Calculated properties

Compound, Space group, System, Theory, Nearest-neighbor distance averaged over all atoms [Å], Slab thickness d between the centres of the outermost atoms [Å], Shortest interatomic contact [Å]
tetragonal barium molybdate(001) surface, -, 6.3 Å thick layer, HSE06, 1.914, 4.940, 1.736
CaGa4(100) surface, "I4/mmm, #139", 13.0 Å thick layer, r2SCAN, 2.680, 11.04, 2.437
TlCdSbBr6(11-20) surface, "P312, #149", 10.7 Å thick layer, HSE06, 2.676, 10.98, 2.555
TiNi2Sn, Fm-3m, "(110) surface, 6.4 Å film", r2SCAN, 2.566, 4.641, 2.505